DFT results

binary-encounter-Bethe (BEB) theory on Hartree-Fock orbitals with an ωB97M-V threshold run on gaseous GeCl3(dmp), name: trichloro(3-dimethylaminopropyl)germane (remark: not checked against measurements) finished: total ionization cross section at an incident electron energy of 10 eV = 0.151 Å², total ionization cross section at an incident electron energy of 12 eV = 0.501 Å², total ionization cross section at an incident electron energy of 15 eV = 2.82 Å², total ionization cross section at an incident electron energy of 20 eV = 8.79 Å², total ionization cross section at an incident electron energy of 30 eV = 17.6 Å², total ionization cross section at an incident electron energy of 50 eV = 25.1 Å²
RPBE ΔSCF on r²SCAN+rVV10 geometries run on H-covered Ru(0001) (θ = 1 ML, fcc sites), N atom (in C10H31N5Ta, which has no bond to the surface; bonded to 2 C and Ta; N-C 1.45 Å, N-Ta 1.99 Å; one of 3 alike) of reacted Ta(NMe2)5 (turned into C10H31N5Ta (with H from the slab, with no bond to the surface)), coverage 0.99 × 10¹⁴ cm⁻² (remark: its lab check passed, but had no case like this; other products may be lower; the hole is probably overscreened in this small cell; a charge-transfer final state, so the main line may lie higher) finished: N 1s BE (vs. E_F, one-point calibration to experiment) = 399.89 eV
LAK + Boltzmann transport with a constant relaxation time run on As₂Pt₂Sr [P4/nmm], r²SCAN geometry (remark: the same calculation in r2SCAN missed its lab check on Hall coefficients for a constant mean free path; so anisotropic that a polycrystal's value can lie far from the mean) finished: weak-field ordinary Hall coefficient at 295 K with the magnetic field along the a axis = 6.64 ×10⁻¹⁰ m³/C, R_H (ordinary, B → 0, B ∥ c, T = 295 K, negative if electron-like) = -2.43 ×10⁻¹⁰ m³/C, ordinary R_H at 295 K (low-field limit, directional average, negative if electron-like) = 3.62 ×10⁻¹⁰ m³/C
scalar-relativistic CCSD(T) run on isolated Cl⁰–Lu⁰ atom pair, lowest-energy state found, with respect to the isolated atoms (remark: not checked against measurements) finished: potential energy of interaction with the atoms 0.45 Å apart = 2311.6 eV, potential energy of interaction with the atoms 0.5 Å apart = 1651.6 eV, potential energy of interaction with the atoms 0.6 Å apart = 894.3 eV, potential energy of interaction with the atoms 0.7 Å apart = 525.4 eV, potential energy of interaction with the atoms 0.8 Å apart = 324.1 eV, potential energy of interaction with the atoms 0.9 Å apart = 202.6 eV
transition-state theory on ωB97M-V//r²SCAN+rVV10 run on amorphous Al₂O₃ surface bearing 7.2 OH groups per nm², reaction [C6H6N]* + Mo(MeCp)(CO)2(NO) → [C6H6N]Mo(MeCp)(CO)(NO)* + CO (Mo(MeCp)(CO)2(NO) = dicarbonyl(methylcyclopentadienyl)(nitrosyl)molybdenum) at a full inhibitor layer of aniline (bound by aniline + OH* → C6H6N* + H2O; 4.5 per nm²), 1.11 nm² supercell, gas pressure 10 Pa (remark: not checked against measurements; from a constrained structure, not a true saddle; one patch of a glass that a learned potential made; the final products' energy is unknown; the slab has a lower form; with estimated vibrations) finished: log10 of the site-normalised net rate (s⁻¹) at 150 °C, parallel reactions not considered = -48.5, log10 of the site-normalised net rate (s⁻¹) at 250 °C, parallel reactions not considered = -39.7, log10 of the site-normalised net rate (s⁻¹) at 350 °C, parallel reactions not considered = -33.8
ωB97M-V/SMD//B3LYP-D4 with no outer waters run on aqueous [Cd(OH)4]²⁻, tetrahedral, singlet (remark: a structure keeps a stray imaginary mode) finished: IAO charge on Cd = 1.51 e, mean IAO fragment charge per hydroxido ligand = -0.88 e, intrinsic atomic orbital (IAO) charge of the most positive hydrogen = 0.359 e
rev-vdW-DF2 run on one W atom filling a single Al vacancy 2.2 Å beneath the Al/Rh-terminated (110) facet of RhAl finished: perpendicular height of tungsten measured from the outermost atoms of the clean surface = -2.05 Å, W displacement from the ideal lattice site = 0.13 Å, distance between W and the closest Rh atom = 2.47 Å, QTAIM charge of W = 0.96 e, maximum relaxation distance of any host atom = 0.11 Å
r²SCAN+rVV10 with PBEsol's Born charges and ε∞ run on anatase TiO2 with 1 Gd for Ti and 1 Ta for Ti in 8 formula units, lowest arrangement found, stress-free, space group P1, the ideal anatase cell's axes a ≤ b, single domain at 0 K and fixed strain (remark: this method missed its lab check; a very soft mode makes the permittivity uncertain along one axis; the cell is polar, so this may be a frozen ferroelectric's response) finished: lowest principal static dielectric constant = 22.0, middle principal value of the diagonalised static permittivity tensor = 50.9, largest principal static dielectric constant = 58.3
scalar-relativistic r²SCAN run on an isolated pair of neutral Nb and In atoms, lowest electronic state found finished: ΔE from the lowest to the next-lowest electronic configuration found at R = 1 Å = 0.01 eV, ΔE from the lowest to the next-lowest electronic configuration found at R = 1.1 Å = 0.01 eV, ΔE from the lowest to the next-lowest electronic configuration found at R = 1.2 Å = 0.02 eV, ΔE from the lowest to the next-lowest electronic configuration found at R = 1.3 Å = 0.14 eV, ΔE from the lowest to the next-lowest electronic configuration found at R = 1.4 Å = 0.11 eV, ΔE from the lowest to the next-lowest electronic configuration found at R = 1.5 Å = 0.02 eV
r²SCAN run on CoGe₂Y [Cmcm], r2SCAN-optimized geometry with lattice parameters c < a < b finished: G/A (ballistic) across (001) = 0.700 ×10¹⁵ S/m², G/A (ballistic) across (100) = 0.598 ×10¹⁵ S/m², G/A (ballistic) across (010) = 0.305 ×10¹⁵ S/m², G/A (ballistic) across (110) = 0.587 ×10¹⁵ S/m², G/A (ballistic) across (101) = 0.659 ×10¹⁵ S/m², G/A (ballistic) across (011) = 0.685 ×10¹⁵ S/m²
HSE06 ΔSCF on r²SCAN geometries run on silicon, nitrogen-zinc pair (N_Si–Zn_Si), charge -1, atom: Zn with 3 Si at 2.34 Å and 1 N at 2.90 Å, part of the defect (remark: such values missed their lab check, which had only other elements; one k-point can split like atoms by about 0.3 eV) finished: Zn 2p core-level binding energy shift relative to substitutional Zn on the Si site in charge state -2 = 0.94 eV
HSE06 on r²SCAN geometries run on 3C-SiC (F-43m) with P on 3.12% of the C sites (1.5×10²¹ cm⁻³), periodic array of neutral dopants, at the undoped r2SCAN lattice, no spin-orbit coupling (remark: not checked against measurements) finished: shift with doping of the lowest-lying state of the split conduction band minimum (CBM) = -0.381 eV, fraction of conduction-band-edge spectral weight in the lowest of the split levels = 33 %, doping-induced shift of the second-lowest level of the split conduction band edge = -0.033 eV, Bloch spectral weight of the next-to-lowest level of the split CB edge = 66 %
ωB97M-V/SMD//B3LYP-D4 with no outer waters run on the aqueous equilibrium [In(H2O)6]³⁺ + C4H4NO2⁻ ⇌ [In(C4H4NO2)(H2O)5]²⁺ + H2O, ligand, in any protonation state: succinimidate (remark: this method missed its lab check; the method's mean absolute error on like measurements is 8.1 log units) finished: log K for binding at 25 °C = 15.6, standard reaction free energy ΔG° at 25 °C = -89.3 kJ/mol
r²SCAN run on amorphous indium gallium zinc oxide (In:Ga:Zn = 10:1:1 in atomic ratio) with interstitial hydrogen, E_F = E_CBM, μ = ½E(H₂) (remark: a learned potential made the glass; not checked against measurements) finished: spread (σ) between samples of the formation energy at the lowest-energy site, charge state +1 = 0.10 eV, standard deviation across samples of the formation energy at the most stable site in charge state -1 (hydride only for charge -1) = 0.13 eV
RPBE//rev-vdW-DF2 run on reaction Ni(CH3CH(CH2)CH3)(tmeda)Cl* → Ni(CH3C(CH2)CH3)(tmeda)Cl* + H* on Al/Ni-terminated NiAl(110), tmeda: tetramethylethylenediamine (remark: this method puts whole depositions too far uphill) finished: reaction energy with each species adsorbed separately = -0.11 eV
B2GP-PLYP-D3(BJ)//ωB97X-D3(BJ) run on gas-phase dissociative electron attachment e⁻ + BMe2(OSiMe3) → BMe(OSiMe3)⁻ (rearranged) + CH3 (remark: not checked against measurements) finished: E_th (thermochemical, 0 K) = 3.06 eV
r²SCAN run on amorphous In-Ga-Zn oxide (In:Ga:Zn = 1:1:4), Ga atom (bonded to 4 O; 3.11 Å from the defect) at interstitial H (charge -1; as H on metal; nearest metals Ga at 1.5 Å, Ga at 2.3 Å, Zn at 2.5 Å, Zn at 3.0 Å and Ga at 3.1 Å) (remark: not checked against measurements; a learned potential made the glass; usually not the lowest form at this charge; without the cell's charged background, about 0.2 eV higher per unit of positive charge; with the core hole its sign may differ) finished: initial-state ΔBE(Ga 1s) vs. the Ga mean in the defect-free film = -0.24 eV, initial-state Ga 1s core-level binding energy shift relative to the same atom in the defect-free structure = 0.03 eV
LAK on r²SCAN geometries run on amorphous InGaZnO_x (In/Ga/Zn molar ratio 4/1/1), In atom (bonded to 4 O; to 5 O without the defect; 2.38 Å from the defect) at an O vacancy (charge 0; the missing O was bonded to 2 In, 1 Ga and 1 Zn; nearest metals Ga at 1.3 Å, In at 2.0 Å, In at 2.4 Å, Zn at 2.5 Å and In at 3.5 Å) (remark: such values missed their lab check, which had only other elements; a learned potential made the glass) finished: ¹¹⁵In quadrupolar coupling constant C_Q = 297 MHz
rev-vdW-DF2 run on CO* adlayer on β-Mo₂N(001) (Mo/N termination), lateral cell area: 1.08 nm² (remark: the surface itself rearranges; a forced packing, past saturation) finished: work function Φ at 16.7 nm⁻² = 5.92 eV, mean net charge per adsorbate from Bader analysis, coverage 16.7 per nm² = -0.59 e
r²SCAN + transition-state theory run on a-Ga-Zn-O (Ga:Zn = 1:1) containing an H_i defect, number of atoms: 162, sample index: 8 (remark: a learned potential made the glass; the activation energy is too high, to judge by measurements) finished: activation energy of the defect's diffusivity at charge +1, 100 to 400 °C = 1.00 eV, Arrhenius pre-exponential of the diffusivity as log10(D_0 in cm²/s), q = +1, T = 100–400 °C = -2.2
RPBE run on Pd at the coincidence interface of Cu(111) with Ru(0001), one solute atom per 0.72 nm², matched at 13:12 surface cells, rotated by 16.1°, Ru strained by -2.7% and -2.7% (remark: not checked against measurements; an idealized interface, with no sites tried inside the Ru) finished: minimum segregation energy over all sites, relative to a substitutional site in bulk Cu (negative if bound) = -0.02 eV
HSE06 on r²SCAN geometries run on amorphous InGaZnO_x (In/Ga/Zn molar ratio 1/1/2), O vacancy holding one H (charge 0; as H on metal; the missing O was bonded to 2 In and 2 Zn; nearest metals In at 1.9 Å, Zn at 2.0 Å, Zn at 2.2 Å, In at 2.7 Å and Zn at 3.5 Å) (remark: not checked against measurements; a learned potential made the glass; this form is never the stable one in HSE06) finished: In, Ga and H hyperfine-induced ESR width (SD of the full spectrum about its centre) = 618.4 mT, residual In, Ga and H hyperfine-induced ESR width without the dominant nucleus (SD of the full spectrum about its centre) = 24.3 mT, spin participation ratio (as a fraction of a cell of about 160 atoms) = 0.025
RPBE ΔSCF on r²SCAN+rVV10 geometries run on pristine cobalt (0001) substrate, O atom (bonded to 3 Co of the surface) of adsorbed atomic O, coverage 1.19 × 10¹⁴ cm⁻² (remark: not checked against measurements) finished: XPS chemical shift of O 1s vs. O bonded to 2 H in H₂O(g) (adsorbate-free surface work function added) = -5.59 eV
transition-state theory on optB88-vdW//r²SCAN+rVV10 run on clean (111) surface of copper, bis(ethylcyclopentadienyl)ruthenium adsorbed on a full inhibitor layer of benzenethiol (bound by PhSH → C6H5S* + ½ H2; 5.4 per nm²), slab cell with a surface area of 1.48 nm² (remark: not checked against measurements; with estimated vibrations) finished: log10(k_des/s⁻¹) for molecular desorption at 150 °C = 9.8, log10(k_des/s⁻¹) for molecular desorption at 250 °C = 11.4, log10(k_des/s⁻¹) for molecular desorption at 350 °C = 12.5
HSE06 (relaxed in HSE06) run on an interstitial O2 molecule in amorphous InGaZnO4 (cooled at 3 K/ps), at a site beside a void where it rests at charge 0 as a triplet O2 molecule, with O bonded to Zn at 2.43 Å, and O bonded to no metal (remark: a learned potential made the glass; not checked against measurements, and a related check on crystals missed; one site in one model; includes a lasting rearrangement of the glass) finished: defect correlation energy U_eff = 0.14 eV
PBE0-D3(BJ)//ωB97X-D3(BJ) run on gas-phase bond fission of ZnClBr yielding ZnBr + Cl (remark: not checked against measurements) finished: ΔE_diss(0 K) = 4.28 eV
ωB97M-V/SMD//B3LYP-D4 run on reaction SiH(SiH₃)₂-SiH₃ + H2O (Si-Si cleavage, aqueous, Si cluster model), 3 additional explicit water molecules, pure water, direct pathway without an adduct (remark: this method missed its lab check) finished: ΔE_elec of the reactant complex vs. separated reactants = -18.7 kJ/mol, electronic energy of the first transition state relative to the separated reactants (Si-O forms, Si-Si breaks and H transfer) = 102.1 kJ/mol, electronic energy change from the separated reactants to the intermediate in which the bond is broken and the central atom bears a new group = 96.5 kJ/mol, electronic energy of the second saddle point (2 H transferred) relative to the separated-reactant asymptote = 104.2 kJ/mol, ΔE_elec of the product complex vs. separated reactants = -67.5 kJ/mol
optB88-vdW//rev-vdW-DF2 run on reaction Si2H6* → 2 SiH3* on Si-terminated C54-TiSi2(111) precovered with 3.7 N(CH3)2 per nm², lateral cell area: 1.36 nm² (remark: the same calculation in rev-vdW-DF2 missed its lab check on clean surfaces' barriers; an adsorbed state may be short-lived; it may split as it lands; the layer rearranges into a higher form than its reference, and a lower one may exist) finished: activation energy (E_a) relative to the adsorbed reactant state = 0.91 eV
ωB97M-V//ωB97X-D3(BJ) run on gaseous SnO, name: tin monoxide finished: multiplicity of the most stable spin state = 1
HSE06 run on beta-gallium oxide [C2/m], interstitial nitrogen (Nᵢ), net magnetization 1 μB (q = +2), 2 μB (q = +1), metastable geometry for q = +2 (remark: the host also self-traps holes; such barriers missed their lab check, and real ones can be far lower) finished: classical barrier to hole trapping by the defect in charge state +1, from configuration-coordinate curves = 0.01 eV, hole capture barrier from Marcus theory (initial charge state +1) = 0.01 eV
RPBE//rev-vdW-DF2 run on Co/Si-terminated CoSi₂(110) with adsorbed CH₂CHCCH (remark: the same calculation in rev-vdW-DF2 missed its lab check on binding energies) finished: ΔG of adsorption at 200 °C and a pressure of 10 Pa, harmonic adsorbate model = -0.24 eV, ΔG of adsorption at 300 °C and a pressure of 10 Pa, harmonic adsorbate model = 0.07 eV, ΔG of adsorption at 400 °C and a pressure of 10 Pa, harmonic adsorbate model = 0.37 eV
scalar-relativistic r²SCAN run on isolated N⁰–La⁰ atom pair, lowest-energy state found, with respect to the isolated atoms (remark: not checked against measurements; r2SCAN's free La atom has a configuration that isn't the lowest in CCSD(T)) finished: potential energy of interaction with the atoms 0.8 Å apart = 165.3 eV, potential energy of interaction with the atoms 0.9 Å apart = 100.3 eV, potential energy of interaction with the atoms 1 Å apart = 57.71 eV, potential energy of interaction with the atoms 1.1 Å apart = 30.95 eV, potential energy of interaction with the atoms 1.2 Å apart = 14.69 eV, potential energy of interaction with the atoms 1.3 Å apart = 5.044 eV